Simulation summary

| crystal | theory | remark | thermochemical reaction threshold ΔE(0 K) [eV] |
|---|---|---|---|
| the gas-phase dissociative ionization e⁻ + GaMe2(OEt) → GaMe2⁺ + OEt + 2 e⁻ | CCSD(T)//ωB97X-D3(BJ) | not checked against measurements; a structure keeps a stray imaginary mode | 10.18 |
| gas-phase dissociative electron attachment e⁻ + ZnMe(NEt2) → Zn(NEt2) + CH3⁻ | r2SCAN-D4//ωB97X-D3(BJ) | not checked against measurements | 3.19 |